Neutral Va<sub>Ge</sub> (next to 4 Si) in ordered Ge<sub>1.5</sub>Si<sub>3.5</sub>C (Cm) (36-atom host supercell) was studied in DFT (PBEsol), where its electronic DOS in a window of about ±0.4 eV centered on the Fermi energy equals 0.145 states/eV per atom.